We ran WC on tetragonal ScSbSe (space group P4/nmm, no. 129) (uniaxially strained by +4.5% along [001], zero transverse strain) and found that its density of states within about 0.2 eV of the Fermi level is 0.451 states/eV per atom.
We ran DFT-HSE06 on hexagonal Ni3In (-2.4% uniaxial deformation along [1-100]) (remark: doubtful: the cell isn't fully relaxed) and found that its density of states within about 0.2 eV of the Fermi level is 0.324 states/eV per atom, its spin polarisation near the Fermi level is -24.45 %, its largest spin moment on one atom is 0.993 μB, its energy relative to the unstrained cell is 13.83 meV/atom and its uniaxial stress, positive in tension is -2.497 GPa.
When ZrPt2Se4Te2 (space group P-3m1) is calculated with r2SCAN+rVV10, the density of states within about 0.2 eV of the Fermi level is 0.246 states/eV per atom.
When MgPd3Co2 (space group P-3m1) is calculated with rSCAN, the density of states within about 0.2 eV of the Fermi level is 0.660 states/eV per atom, the spin polarisation near the Fermi level is -69.05 % and the largest spin moment on one atom is 2.184 μB.
When trigonal ZrPt2SSe5 (space group P3m1, no. 156) (uniaxially strained by +2.25% along [0001], zero transverse strain) is calculated with GFN1-xTB (tight binding) (remark: doubtful: it relaxed to a cell whose proportions differ from the given one's by over 8%), the density of states within about 0.2 eV of the Fermi level is 0.725 states/eV per atom, the energy relative to the unstrained cell is 2.323 meV/atom and the uniaxial stress, positive in tension is 1.705 GPa.
We ran r2SCAN+rVV10 on ZrVS3Te (space group P3m1) and found that its density of states within about 0.2 eV of the Fermi level is 0.525 states/eV per atom, its spin polarisation near the Fermi level is 71.84 % and its largest spin moment on one atom is 1.402 μB.
We ran DFT-r2SCAN on tetragonal MnFe2Ni (space group I4/mmm, no. 139) ((001) biaxial strain, ε∥ = +2%, ε⊥ = 0) (remark: doubtful: it relaxed to a cell whose proportions differ from the given one's by over 8%) and found that its density of states within about 0.2 eV of the Fermi level is 0.780 states/eV per atom, its mean Fermi velocity is 3.620 10⁵ m/s, its spin polarisation near the Fermi level is -61.39 %, its largest spin moment on one atom is 3.610 μB, its energy relative to the unstrained cell is 10.71 meV/atom and its mean in-plane stress, positive in tension is 6.556 GPa.
When LaYCuZn (space group F-43m) (on the lattice of LaYAgZn) is calculated with DFT-r2SCAN, the density of states within about 0.2 eV of the Fermi level is 0.785 states/eV per atom, the mean Fermi velocity is 3.927 10⁵ m/s, the Drude plasma energy (mean over directions) is 3.893 eV and the resistivity times mean free path, ρλ (mean over directions) is 15.54 10⁻¹⁶ Ω m².
When orthorhombic HfTi2WN4 (space group Pmm2, no. 25) is calculated with MS-B86bl, the density of states within about 0.2 eV of the Fermi level is 0.398 states/eV per atom.
When tetragonal MgLaPdSi2 (space group I-4m2, no. 119) is calculated with WC, the density of states within about 0.2 eV of the Fermi level is 0.260 states/eV per atom.
We ran PBEsol+U on tetragonal AgCu2AsTe4 (space group I-42m, no. 121) and found that its density of states within about 0.2 eV of the Fermi level is 0.213 states/eV per atom.
When MgZnIn (space group P-62m) is calculated with revTPSS, the density of states within about 0.2 eV of the Fermi level is 0.303 states/eV per atom.
When cubic ZrNbW4 (space group F-43m, no. 216) is calculated with DFT (LDA), the density of states within about 0.2 eV of the Fermi level is 0.512 states/eV per atom.
We ran LAK on tetragonal Sr2ScO4 (space group I4/mmm, no. 139) (remark: doubtful: the average over energy may be far from the value at the Fermi level itself, and can even change the other way) and found that its density of states within about 0.2 eV of the Fermi level is 1.250 states/eV per atom.
When cubic Sn3InO (space group Pm-3m, no. 221) is calculated with GAM, the density of states within about 0.2 eV of the Fermi level is 0.397 states/eV per atom.
When monoclinic MoP2 (space group C2/m, no. 12) (ε_biax = -1.5% in the (001) plane) is calculated with HISS, the density of states within about 0.2 eV of the Fermi level is 0.103 states/eV per atom, the energy relative to the unstrained cell is 8.799 meV/atom and the mean in-plane stress, positive in tension is -6.865 GPa.
When ScPtAgIn (space group F-43m) is calculated with DFT (LDA), the density of states within about 0.2 eV of the Fermi level is 0.496 states/eV per atom and the mean Fermi velocity is 5.706 10⁵ m/s.
We ran DFT-HSE06 on tetragonal TaRuCu (space group I4mm, no. 107) and found that its density of states within about 0.2 eV of the Fermi level is 0.340 states/eV per atom and its mean Fermi velocity is 1.752 10⁵ m/s.
We ran r2SCAN+D3(BJ)-ATM on C15 TaV2 and found that its density of states within about 0.2 eV of the Fermi level is 1.540 states/eV per atom.
When tetragonal PtAg2Cu4 (space group I4/mmm, no. 139) is calculated with rVV10, the density of states within about 0.2 eV of the Fermi level is 0.333 states/eV per atom.
We ran LDA (VWN) on cubic InGa2 (space group Fd-3m, no. 227) and found that its density of states within about 0.2 eV of the Fermi level is 0.438 states/eV per atom.
When Ta2NbAsB2 (space group Amm2) (on the lattice of Ta2NbAsP2) is calculated with LDA (VWN), the density of states within about 0.2 eV of the Fermi level is 0.763 states/eV per atom.
When tetragonal La4Ag3Zn (space group P4/mmm, no. 123) (pressure: 8 GPa) is calculated with DFT-HSE06, the density of states within about 0.2 eV of the Fermi level is 0.813 states/eV per atom.
When CaZnSi (space group I41md) is calculated with DFT (LDA), the density of states within about 0.2 eV of the Fermi level is 0.470 states/eV per atom.
When rhombohedral BaCaAuGa (space group R3m, no. 160) is calculated with TM, the density of states within about 0.2 eV of the Fermi level is 0.682 states/eV per atom.
We ran DFT-HSE06 on orthorhombic Ti2TaCN2 (space group Imm2, no. 44) and found that its density of states within about 0.2 eV of the Fermi level is 0.269 states/eV per atom.
When BaLaNi2Sb2 (space group P-3m1) is calculated with DFT-HSE06, the density of states within about 0.2 eV of the Fermi level is 0.271 states/eV per atom.
When MgCdTe2 (space group P4/mmm) is calculated with HSEsol, the density of states within about 0.2 eV of the Fermi level is 0.243 states/eV per atom and the mean Fermi velocity is 3.748 10⁵ m/s.
We ran DFT (LDA) on hexagonal TiO (space group P-6m2, no. 187) and found that its density of states within about 0.2 eV of the Fermi level is 0.038 states/eV per atom.
We ran DFT-HSE06 on rhombohedral Sr3CuAg2As3 (space group R32, no. 155) (pressure: 2 GPa) and found that its density of states within about 0.2 eV of the Fermi level is 0.055 states/eV per atom.
We ran DFT-r2SCAN on orthorhombic RuB2 (ε_biax = +0.5% in the (100) plane) and found that its density of states within about 0.2 eV of the Fermi level is 0.187 states/eV per atom, its energy relative to the unstrained cell is 0.923 meV/atom and its mean in-plane stress, positive in tension is 3.324 GPa.
When orthorhombic CuSn2 (space group Pnnm, no. 58) (fixed AuSn2 cell) is calculated with DFT-HSE06, the density of states within about 0.2 eV of the Fermi level is 0.376 states/eV per atom.